| Crystal | Symmetry | System | Theory | Remark | Result |
|---|---|---|---|---|---|
| 4H-SiC | - | C_i–Si_C pair, 4H polytype, charge +1, spin 1/2, on the quasi-cubic site of C, about Cs symmetry, nucleus: Si with 1 C at 1.90 Å and 4 Si at 2.18 to 2.33 Å, part of the defect, 1.9 Å from the atom with the most spin | r²SCAN on HSE06 geometries | this charge is never the stable one | spin-up minus spin-down electron count in the atom's Voronoi cell 0.024 electrons |
| AlN | - | Zr_Al–Ti_Al pair, charge 0, spin 1, about Cs symmetry, nucleus: Ti with 4 N at 1.99 to 2.10 Å, part of the defect and with the most spin | DD-PBE0 on HSE06 geometries | the ground state is unsure | spin-up minus spin-down electron count in the atom's Voronoi cell 1.091 electrons |
| hafnon (HfSiO4) | - | point defect Sn_Hf, charge -1, spin 1/2, about D2d symmetry, nucleus: Si with 4 O at 1.61 to 1.63 Å, 3.65 Å from the atom with the most spin, mean of 4 alike | r²SCAN on HSE06 geometries | this charge is never the stable one | spin-up minus spin-down electron count in the atom's Voronoi cell 0.005 electrons |
| monoclinic HfO2 | #14 | Vac_O–W_Hf pair, charge -2, spin 1, on the O site with 3 Hf at a mean 2.08 Å, about C1 symmetry, nucleus: Hf with 7 O at 2.04 to 2.25 Å, 3.83 Å from the atom with the most spin | DD-PBE0 on HSE06 geometries | the ground state is unsure | spin-up minus spin-down electron count in the atom's Voronoi cell 0.005 electrons |
| rutile TiO2 | #136 | point defect Mn_Ti, charge +1, spin 2, about C1 symmetry, nucleus: Ti with 6 O at 1.91 to 2.07 Å, 2.92 Å from the atom with the most spin, mean of 2 alike | PBEsol on HSE06 geometries | a lower, rearranged state exists | spin-up minus spin-down electron count in the atom's Voronoi cell 0.006 electrons |
| A-type La2O3 | - | Zr_La–Al_La pair, charge 0, spin 1/2, about Cs symmetry, nucleus: La with 7 O at 2.40 to 2.65 Å, 4.01 Å from the atom with the most spin, mean of 2 alike | PBEsol on HSE06 geometries | this charge is never the stable one | spin-up minus spin-down electron count in the atom's Voronoi cell 0.007 electrons |
| GaP | - | Vac_Ga–N_P pair, charge -1, spin 1, about C3v symmetry, nucleus: Ga with 4 P at 2.34 to 2.37 Å, 2.34 Å from the atom with the most spin, mean of 3 alike | r²SCAN on HSE06 geometries | - | spin-up minus spin-down electron count in the atom's Voronoi cell 0.004 electrons |
| rutile SnO2 | P42/mnm | Cr on Sn's site, charge 0, spin 1, about D2h symmetry, nucleus: Sn with 6 O at 2.05 to 2.11 Å, 3.68 Å from the atom with the most spin, mean of 4 alike | r²SCAN on HSE06 geometries | - | spin-up minus spin-down electron count in the atom's Voronoi cell 0.003 electrons |
| C-type Y2O3 | - | Vac_Y–N_O pair, charge -3, spin 1/2, on the Y site with 6 O at a mean 2.28 Å, about C1 symmetry, nucleus: Y with 1 N at 2.22 Å and 5 O at 2.27 to 2.36 Å, 2.22 Å from the atom with the most spin | PBEsol on HSE06 geometries | - | spin-up minus spin-down electron count in the atom's Voronoi cell 0.007 electrons |
| HfZrO4 | #7 | W_Hf–Mg_Hf pair, polar orthorhombic phase, Hf and Zr in alternate (001) planes, charge -1, spin 1/2, about C1 symmetry, nucleus: Zr with 7 O at 2.02 to 2.26 Å, 3.44 Å from the atom with the most spin | DD-PBE0 on HSE06 geometries | - | spin-up minus spin-down electron count in the atom's Voronoi cell 0.004 electrons |
| zinc-blende SiGe | #216 | point defect Cr_Si, an ordered alloy, charge -1, spin 3/2, about C3v symmetry, nucleus: Ge with 4 Si at 2.40 to 2.41 Å, 6.06 Å from the atom with the most spin, mean of 6 alike | DFT-HSE06 | may be spin-contaminated | spin-up minus spin-down electron count in the atom's Voronoi cell -0.016 electrons; s-orbital spin population in the atom's PAW sphere -0.002 electrons; site-projected net spin of p character (PAW sphere) -0.009 electrons; integrated d spin density inside the atomic PAW sphere -0.001 electrons |
| GaN | - | Ge_Ga–Fe_Ga pair, charge 0, spin 2, about C1 symmetry, nucleus: Ga with 4 N at 1.94 to 1.95 Å, 3.22 Å from the atom with the most spin | PBEsol on HSE06 geometries | - | spin-up minus spin-down electron count in the atom's Voronoi cell 0.009 electrons |
| monoclinic ZrO2 | - | point defect Ti_Zr, charge -1, spin 1/2, about C1 symmetry, nucleus: Ti with 7 O at 2.03 to 2.34 Å, part of the defect and with the most spin | DD-PBE0 on HSE06 geometries | - | spin-up minus spin-down electron count in the atom's Voronoi cell 0.896 electrons |
| diamond-cubic Ge | Fd-3m | interstitial H, at the measured lattice, charge 0, spin 1/2, about D3d symmetry, nucleus: Ge with 1 H at 1.68 Å and 3 Ge at 2.41 to 2.42 Å, with the most spin, mean of 2 alike | DD-PBE0 on HSE06 geometries | this charge is never the stable one; probably depends on the cell's size | spin-up minus spin-down electron count in the atom's Voronoi cell 0.066 electrons |
| cubic diamond (C) | - | point defect Ni_C, charge 0, spin 1, about C3v symmetry, nucleus: C with 4 C at 1.51 to 1.55 Å, 2.61 Å from the atom with the most spin, mean of 3 alike | r²SCAN on HSE06 geometries | - | spin-up minus spin-down electron count in the atom's Voronoi cell 0.010 electrons |
| beta-Si3N4 | - | point defect Ag_Si, charge -2, spin 1/2, about Cs symmetry, nucleus: Si with 4 N at 1.67 to 1.74 Å, 3.06 Å from the atom with the most spin | DFT-HSE06 | - | spin-up minus spin-down electron count in the atom's Voronoi cell 0.010 electrons; s-orbital spin population in the atom's PAW sphere -0.001 electrons; site-projected net spin of p character (PAW sphere) 0.001 electrons; integrated d spin density inside the atomic PAW sphere 0.006 electrons |
| alpha-quartz SiO2 | #154 | Li_i–Ge_Si pair, charge 0, spin 1/2, about C1 symmetry, nucleus: Si with 4 O at 1.61 to 1.63 Å, 3.3 Å from the atom with the most spin | r²SCAN on HSE06 geometries | this charge is never the stable one | spin-up minus spin-down electron count in the atom's Voronoi cell 0.002 electrons |
| beta-Ga2O3 | #12 | Fe_Ga–Ca_Ga pair, charge +1, spin 3/2, on the Ga site with 6 O at a mean 2.00 Å and the Ga site with 6 O at a mean 2.00 Å, about C1 symmetry, nucleus: Fe with 6 O at 1.74 to 1.96 Å, part of the defect and with the most spin | PBEsol on HSE06 geometries | the ground state is unsure | spin-up minus spin-down electron count in the atom's Voronoi cell 2.182 electrons |
| Si | - | Li_i–Au_Si pair, charge -1, spin 1/2, about C1 symmetry, nucleus: Si with 4 Si at 2.36 to 2.37 Å, 5.85 Å from the atom with the most spin | DD-PBE0 on HSE06 geometries | - | spin-up minus spin-down electron count in the atom's Voronoi cell 0.036 electrons |